Computed values

DFT-PBE gives monoclinic C₄TaTi₆V (space group Cm, monoclinic) an average DOS within approximately ±0.4 eV of the Fermi level of 0.657 states/eV per atom.
DFT (LDA) gives Sc2Ge3Te6 (space group R3m) (+2% biaxial strain in the (0001) plane) an average DOS within approximately ±0.4 eV of the Fermi level of 0.265 states/eV per atom, a strain energy of 5.844 meV per atom and a ⟨σ∥⟩ (tension positive) of 1.685 GPa.
DFT-PBEsol gives monoclinic FeLi₂S₃ (space group Cm, monoclinic) an average DOS within approximately ±0.4 eV of the Fermi level of 0.463 states/eV per atom and a maximum site-projected spin moment of 1.729 μ_B.
revPBE+D3(BJ) predicts that orthorhombic Ag₅Bi₄In₃ (space group Pmm2, orthorhombic) (on the lattice of Ag5In3Sb4) has an average DOS within approximately ±0.4 eV of the Fermi level of 0.372 states/eV per atom.